Calculated properties

Compound, Symmetry, Theory, Result
Rh4SnSb3, Pm, r²SCAN+rVV10, density 10.16 g/cm³; energy above competing phases -10 meV/atom; cohesive energy 4.96 eV/atom; states at Fermi level 0.39 per eV per atom
Re₂Al, I4/mmm, r²SCAN+rVV10, density 15.68 g/cm³; cohesive energy 6.87 eV/atom; states at Fermi level 0.451 per eV per atom
Tm₂GeS, I4₁/amd, r2SCAN, density 8.29 g/cm³; energy above competing phases -28 meV/atom; states at Fermi level 0.13 per eV per atom
SrSb₂, C2/m, r2SCAN, density 5.32 g/cm³; energy above competing phases 97 meV/atom; cohesive energy 3.01 eV/atom; states at Fermi level 0.33 per eV per atom
ordered Ba₀.₂₅Ca₀.₇₅TiO₃, P4/mmm, r²SCAN+U, density 4.51 g/cm³; energy above competing phases 57 meV/atom
Sr₆P₃N, P2₁/c, r2SCAN, density 3.59 g/cm³; energy above competing phases 38 meV/atom; cohesive energy 3.69 eV/atom
Ti4Al, Imma, PBEsol, density 4.50 g/cm³; energy above competing phases 62 meV/atom; states at Fermi level 1.17 per eV per atom
Sc₆IrO₁₂, R3̄, r2SCAN, density 5.06 g/cm³; energy above competing phases 3 meV/atom; cohesive energy 6.62 eV/atom
Ag₂₄S₈BrF₇, R3, r2SCAN, density 6.65 g/cm³; energy above competing phases 19 meV/atom; cohesive energy 3.00 eV/atom
GdNi₂Sn, Pmma, r2SCAN, density 9.01 g/cm³; energy above competing phases 23 meV/atom; cohesive energy 4.63 eV/atom; states at Fermi level 0.59 per eV per atom
Nb₃S₂, I4/mmm, r²SCAN+D4, density 6.49 g/cm³; energy above competing phases 70 meV/atom; states at Fermi level 0.37 per eV per atom
Sr₂VO(PO₄)₂, Cc, r2SCAN, density 4.26 g/cm³; energy above competing phases -15 meV/atom; cohesive energy 5.86 eV/atom